According to r²SCAN+rVV10, an O dangling bond (back-bonded to two Hf atoms) with added H near the amorphous HfO2/monolayer MoS2 interface (1.4 Å into the amorphous HfO2 from interface 2) (remark: one site in one model; a lower structure may be missing; not checked against measurements) has a binding energy (positive if bound) relative to a free H atom (charge 0 before and after) of 5.25 eV, a binding energy (positive if bound) relative to a free H atom (Fermi level at the VBM of monolayer MoS2) of 5.25 eV, a binding energy (positive if bound) relative to a free H atom (Fermi level at mid-gap of monolayer MoS2) of 4.45 eV and a binding energy (positive if bound) relative to a free H atom (Fermi level at the CBM of monolayer MoS2) of 3.59 eV. According to HSE06, F on N's site with added H near the interface of Al2O3 on GaN(0001) (6.2 Å into the GaN from interface 1, the Ga face, (0001), of GaN against Al2O3) (remark: one site in one model; not checked against measurements) has a binding energy (positive if bound) relative to a free H atom (charge +1 before and after) of 2.62 eV, a binding energy (positive if bound) relative to a free H atom (Fermi level at the VBM of GaN) of 2.45 eV, a binding energy (positive if bound) relative to a free H atom (Fermi level at mid-gap of GaN) of 1.38 eV and a binding energy (positive if bound) relative to a free H atom (Fermi level at the CBM of GaN) of 1.81 eV. According to HSE06, substitutional B on the C sublattice with added H, close to the interface of SiO2 on 4H-SiC(11-20) (2.2 Å into the 4H-SiC from interface 1) (remark: one site in one model; not checked against measurements) has a binding energy (positive if bound) relative to a free H atom (charge -1 before and after) of 1.01 eV, a binding energy (positive if bound) relative to a free H atom (Fermi level at mid-gap of 4H-SiC) of 2.58 eV and a binding energy (positive if bound) relative to a free H atom (Fermi level at the CBM of 4H-SiC) of 1.01 eV. According to r2SCAN, the nitrogen vacancy with an added hydrogen atom near the interface of Si3N4 deposited on the polar faces of GaN (3.9 Å into the GaN from interface 1, the Ga face, (0001), of GaN against Si3N4) (remark: one site in one model; the passivant doesn't stay bonded at the defect; not checked against measurements) has a binding energy (positive if bound) relative to a free H atom (charge +2 before and after) of 3.37 eV, a binding energy (positive if bound) relative to a free H atom (Fermi level at the VBM of GaN) of 3.28 eV and a binding energy (positive if bound) relative to a free H atom (Fermi level at mid-gap of GaN) of 2.10 eV. According to r2SCAN, C_O with added H near the a-SiO2/a-InGaZnO4 interface (1.2 Å into the amorphous SiO2 from interface 1) (remark: one site in one model; includes a wider rearrangement of the stack; an unsure charge correction; its depth differs with its charge; not checked against measurements) has a binding energy (positive if bound) relative to a free H atom (charge +2 before and after) of 1.90 eV. According to r2SCAN, O vacancy with added H near the amorphous HfO2/amorphous SiO2 interface (5.5 Å into the amorphous SiO2 from interface 1) (remark: one site in one model; the passivant doesn't stay bonded at the defect; its depth differs with its charge; not checked against measurements) has a binding energy (positive if bound) relative to a free H atom (Fermi level at the CBM of amorphous HfO2) of 2.63 eV. At the r2SCAN level, Al_In with added H near the a-HfO2/a-In2O3 interface (3.0 Å into the amorphous In2O3 from interface 1) (remark: one site in one model; its depth differs with its charge; not checked against measurements) shows a binding energy (positive if bound) relative to a free H atom (Fermi level at the VBM of amorphous In2O3) of 4.91 eV and a binding energy (positive if bound) relative to a free H atom (Fermi level at mid-gap of amorphous In2O3) of 4.35 eV.